Calculated properties

Cu adatom on free-standing DV-graphene with 4 rim C atoms exchanged for O
functional: HSE06+rVV10 on r2SCAN+rVV10 geometries
remark: the same calculation in r2SCAN+rVV10 missed its lab check
E_ads at the most favorable site, referenced to the isolated atom, positive for binding: 0.54 eV
transition-state energy relative to the isolated atom, for passage through the sheet: -0.03 eV
lowest-energy-site energy with respect to an adatom on the pristine monolayer: -0.29 eV
transition-state energy for passing through the sheet, relative to an adatom on the pristine sheet: 0.22 eV

one Al atom adsorbed on 2% biaxially tensile-strained free-standing pristine monolayer 1H-MoS2
functional: r2SCAN+rVV10
remark: this method missed its lab check
E_ads at the most favorable site, referenced to the isolated atom, positive for binding: 1.89 eV
transition-state energy relative to the isolated atom, for passage through the sheet: 0.85 eV
energy relative to bulk Al at its deepest site: 1.84 eV
energy of the penetration transition state referenced to bulk Al: 4.59 eV

single W atom on freestanding 1T-HfSe2 monolayer with two Se vacancies at nearest sites on opposite faces
functional: RPBE on r2SCAN+rVV10 geometries
remark: the same calculation in r2SCAN+rVV10 missed its lab check; includes a lasting relaxation of the sheet; the empty opening is metastable
E_ads at the most favorable site, referenced to the isolated atom, positive for binding: 4.62 eV
lowest-energy-site energy with respect to an adatom on the pristine monolayer: -0.78 eV

Ru (elemental ruthenium) [P6_3/mmc], pair of substitutional titanium (replacing ruthenium) and interstitial carbon atoms, 96-site supercell, 3.34 Å apart, sharing 3 host neighbours, C beside 6 Ru
functional: DFT (r2SCAN)
remark: not checked against measurements
binding energy (positive for attraction): 0.164 eV

single Fe adatom on freestanding graphene with a divacancy passivated by 4 H atoms, one per edge atom
functional: rev-vdW-DF2 on r2SCAN+rVV10 geometries
remark: the same calculation in r2SCAN+rVV10 missed its lab check
E_ads at the most favorable site, referenced to the isolated atom, positive for binding: 1.77 eV
transition-state energy relative to the isolated atom, for passage through the sheet: -1.00 eV
lowest-energy-site energy with respect to an adatom on the pristine monolayer: -1.22 eV
transition-state energy for passing through the sheet, relative to an adatom on the pristine sheet: -0.46 eV

one Ru atom on free-standing graphene with a six-atom hole (one ring) whose 6 rim atoms each carry one F
functional: RPBE on r2SCAN+rVV10 geometries
remark: the same calculation in r2SCAN+rVV10 missed its lab check; a lower state that displaces an atom of the sheet isn't counted; a site away from the opening is lower
E_ads at the most favorable site, referenced to the isolated atom, positive for binding: 1.02 eV
lowest-energy-site energy with respect to an adatom on the pristine monolayer: -0.10 eV

one rhenium atom on an unsupported 1H-phase WS2 monolayer with one sulfur vacancy on the upper side
functional: HSE06+rVV10 on r2SCAN+rVV10 geometries
remark: the same calculation in r2SCAN+rVV10 missed its lab check; a second code binds it more weakly
E_ads at the most favorable site, referenced to the isolated atom, positive for binding: 4.60 eV
transition-state energy relative to the isolated atom, for passage through the sheet: -0.14 eV

Cu (copper) [Fm-3m], substitutional Cl-F pair (both on Cu sites), 108-site supercell
functional: PBEsol on rescaled r2SCAN geometries
remark: the same calculation in r2SCAN missed its lab check on indium's pairs in Cu and Ag; the two sharing one site, which wasn't tried, may be lower
maximum binding energy among the configurations examined (attraction positive): 0.718 eV

one tantalum atom on an unsupported 1H-phase WSe2 monolayer with one selenium vacancy on the upper side
functional: HSE06+rVV10 on r2SCAN+rVV10 geometries
remark: the same calculation in r2SCAN+rVV10 missed its lab check
E_ads at the most favorable site, referenced to the isolated atom, positive for binding: 6.24 eV
transition-state energy relative to the isolated atom, for passage through the sheet: -1.73 eV
lowest-energy-site energy with respect to an adatom on the pristine monolayer: -4.39 eV
transition-state energy for passing through the sheet, relative to an adatom on the pristine sheet: 0.12 eV

single Mn atom on freestanding 1H-WS2 monolayer with two adjacent S column vacancies (four S atoms missing)
functional: rev-vdW-DF2 on r2SCAN+rVV10 geometries
remark: the same calculation in r2SCAN+rVV10 missed its lab check
E_ads at the most favorable site, referenced to the isolated atom, positive for binding: 3.21 eV
transition-state energy relative to the isolated atom, for passage through the sheet: -1.13 eV
lowest-energy-site energy with respect to an adatom on the pristine monolayer: -2.77 eV
transition-state energy for passing through the sheet, relative to an adatom on the pristine sheet: -0.69 eV

Au adatom on a free-standing 1T-SnS2 monolayer containing a single top-layer S vacancy
functional: rev-vdW-DF2 on r2SCAN+rVV10 geometries
remark: the same calculation in r2SCAN+rVV10 missed its lab check
E_ads at the most favorable site, referenced to the isolated atom, positive for binding: 2.92 eV
transition-state energy relative to the isolated atom, for passage through the sheet: -1.32 eV
lowest-energy-site energy with respect to an adatom on the pristine monolayer: -1.12 eV
transition-state energy for passing through the sheet, relative to an adatom on the pristine sheet: 0.48 eV

Mg adatom on free-standing DV-graphene with 4 rim C atoms exchanged for O
functional: rev-vdW-DF2 on r2SCAN+rVV10 geometries
remark: the same calculation in r2SCAN+rVV10 missed its lab check
E_ads at the most favorable site, referenced to the isolated atom, positive for binding: 0.36 eV
lowest-energy-site energy with respect to an adatom on the pristine monolayer: -0.20 eV